Computed values

We ran r²SCAN+rVV10 on CuGeSe3 (P2_1/m) and found that its plasma energy ħω_p is 2.94 eV, its Fermi velocity v_F (rms) is 5.44 ×10⁵ m/s, its figure of merit ρ_0λ is 31.6 ×10⁻¹⁶ Ω m², its ħω_p,min is 0.33 eV, its max. plasma freq. is 4.07 eV and its ρλ product along the best axis is 16.4 ×10⁻¹⁶ Ω m². We ran r²SCAN on Zn6Pt2Ir (C2/m) and found that its plasma energy ħω_p is 5.97 eV, its Fermi velocity v_F (rms) is 9.13 ×10⁵ m/s, its figure of merit ρ_0λ is 12.8 ×10⁻¹⁶ Ω m², its ħω_p,min is 4.89 eV, its max. plasma freq. is 7.15 eV and its ρλ product along the best axis is 9.14 ×10⁻¹⁶ Ω m². When Al4Au3Y2Si (P-4m2) is calculated with r²SCAN, the plasma energy ħω_p is 4.75 eV, the Fermi velocity v_F (rms) is 6.92 ×10⁵ m/s, the figure of merit ρ_0λ is 16.0 ×10⁻¹⁶ Ω m², the ħω_p,min is 3.32 eV, the max. plasma freq. is 5.32 eV and the ρλ product along the best axis is 13.2 ×10⁻¹⁶ Ω m². We ran r²SCAN on Mo3W4Ta (Pmmm) and found that its plasma energy ħω_p is 6.75 eV, its Fermi velocity v_F (rms) is 8.35 ×10⁵ m/s, its figure of merit ρ_0λ is 9.71 ×10⁻¹⁶ Ω m², its ħω_p,min is 6.71 eV, its max. plasma freq. is 6.79 eV and its ρλ product along the best axis is 9.50 ×10⁻¹⁶ Ω m². We ran r²SCAN on Cu5Si (P-62m) and found that its plasma energy ħω_p is 7.14 eV, its Fermi velocity v_F (rms) is 8.46 ×10⁵ m/s, its figure of merit ρ_0λ is 8.44 ×10⁻¹⁶ Ω m², its ħω_p,min is 6.65 eV, its max. plasma freq. is 8.03 eV and its ρλ product along the best axis is 7.41 ×10⁻¹⁶ Ω m². When Ga4RuCo2Y (R-3m) is calculated with r²SCAN, the plasma energy ħω_p is 2.82 eV, the Fermi velocity v_F (rms) is 3.43 ×10⁵ m/s, the figure of merit ρ_0λ is 22.5 ×10⁻¹⁶ Ω m², the ħω_p,min is 1.58 eV, the max. plasma freq. is 3.27 eV and the ρλ product along the best axis is 17.1 ×10⁻¹⁶ Ω m². We ran r²SCAN on Ti3Hf2P2 (C2/m) and found that its plasma energy ħω_p is 1.95 eV, its Fermi velocity v_F (rms) is 1.97 ×10⁵ m/s, its figure of merit ρ_0λ is 29.1 ×10⁻¹⁶ Ω m², its ħω_p,min is 1.75 eV, its max. plasma freq. is 2.10 eV and its ρλ product along the best axis is 25.7 ×10⁻¹⁶ Ω m². We ran r²SCAN on Pt3B (P6_322) and found that its plasma energy ħω_p is 5.43 eV, its Fermi velocity v_F (rms) is 6.92 ×10⁵ m/s, its figure of merit ρ_0λ is 11.7 ×10⁻¹⁶ Ω m², its ħω_p,min is 5.02 eV, its max. plasma freq. is 6.18 eV and its ρλ product along the best axis is 9.19 ×10⁻¹⁶ Ω m². When KU2Se6 (Immm) is calculated with r²SCAN+rVV10, the plasma energy ħω_p is 3.61 eV, the Fermi velocity v_F (rms) is 11.0 ×10⁵ m/s, the figure of merit ρ_0λ is 42.9 ×10⁻¹⁶ Ω m², the ħω_p,min is 0.15 eV, the max. plasma freq. is 6.26 eV and the ρλ product along the best axis is 14.3 ×10⁻¹⁶ Ω m². When PtRhMg4Si2 (P-6m2) is calculated with r²SCAN, the plasma energy ħω_p is 4.82 eV, the Fermi velocity v_F (rms) is 9.54 ×10⁵ m/s, the figure of merit ρ_0λ is 20.9 ×10⁻¹⁶ Ω m², the ħω_p,min is 0.94 eV, the max. plasma freq. is 5.87 eV and the ρλ product along the best axis is 14.2 ×10⁻¹⁶ Ω m². When Al2Pd2Ce (P4/nmm) is calculated with r²SCAN, the plasma energy ħω_p is 4.17 eV, the Fermi velocity v_F (rms) is 4.19 ×10⁵ m/s, the figure of merit ρ_0λ is 12.6 ×10⁻¹⁶ Ω m², the ħω_p,min is 2.55 eV, the max. plasma freq. is 4.77 eV and the ρλ product along the best axis is 9.67 ×10⁻¹⁶ Ω m². When Ga3ZnSr3 (C2/m) is calculated with r²SCAN, the plasma energy ħω_p is 2.59 eV, the Fermi velocity v_F (rms) is 3.27 ×10⁵ m/s, the figure of merit ρ_0λ is 26.0 ×10⁻¹⁶ Ω m², the ħω_p,min is 1.94 eV, the max. plasma freq. is 3.39 eV and the ρλ product along the best axis is 15.8 ×10⁻¹⁶ Ω m². When GaZn6Au5 (Cmmm) is calculated with r²SCAN, the plasma energy ħω_p is 7.46 eV, the Fermi velocity v_F (rms) is 12.2 ×10⁵ m/s, the figure of merit ρ_0λ is 11.2 ×10⁻¹⁶ Ω m², the ħω_p,min is 7.11 eV, the max. plasma freq. is 7.70 eV and the ρλ product along the best axis is 10.5 ×10⁻¹⁶ Ω m². We ran r²SCAN on Ag2ZnGa2 (Cmc21) and found that its plasma energy ħω_p is 6.12 eV, its Fermi velocity v_F (rms) is 10.5 ×10⁵ m/s, its figure of merit ρ_0λ is 14.4 ×10⁻¹⁶ Ω m², its ħω_p,min is 5.45 eV, its max. plasma freq. is 6.73 eV and its ρλ product along the best axis is 12.2 ×10⁻¹⁶ Ω m². When In3Pt12Rh (P4/mmm) is calculated with r²SCAN, the plasma energy ħω_p is 3.29 eV, the Fermi velocity v_F (rms) is 2.86 ×10⁵ m/s, the figure of merit ρ_0λ is 14.4 ×10⁻¹⁶ Ω m², the ħω_p,min is 2.79 eV, the max. plasma freq. is 3.51 eV and the ρλ product along the best axis is 12.8 ×10⁻¹⁶ Ω m². We ran r²SCAN on Ga3Pt4TiY2 (P-4m2) and found that its plasma energy ħω_p is 2.84 eV, its Fermi velocity v_F (rms) is 2.90 ×10⁵ m/s, its figure of merit ρ_0λ is 19.3 ×10⁻¹⁶ Ω m², its ħω_p,min is 1.57 eV, its max. plasma freq. is 3.29 eV and its ρλ product along the best axis is 14.5 ×10⁻¹⁶ Ω m².